## Ge3Si in Cm, neutral Si-on-Ge antisite (site 8 of 9), 36-atom cell
WC results
calculated widest gap near the Fermi level: 0.340 eV
calculated gap between filled and empty levels: 0.340 eV

## BiSbSe3 in R3m, free-standing 2D crystal, 3 monolayers
PBEsol+D3(BJ) results
remark: doubtful
electron affinity: 4.90 eV

## Mg3Zn2CdS3Se3 in Cm
PBE0@PBE results
calculated band gap: 3.31 eV

## spinel ZnGa2O4 in Fd-3m, Al substituting for Zn, 1 in 4
DFT (PBE) results
remark: doubtful: it includes the strain energy of another functional's geometry
substitution energy: -1.60 eV